[r²SCAN] BeB12H12 in R-3: K0 = 14 GPa